Computed values

Compound & Symmetry & Case & Theory & Result \\
\hline
fcc indium(001) surface & - & 21.1 Å film & DFT-PBEsol & ⟨dNN⟩ 3.269 Å; film thickness t from the outermost nuclear positions 18.54 Å; shortest interatomic distance 3.253 Å \\
α-cristobalite-like CO2 & P41212 & (001) surface, 9.9 Å film & DFT-PBE & surface energy σ -0.73 J/m^2 \\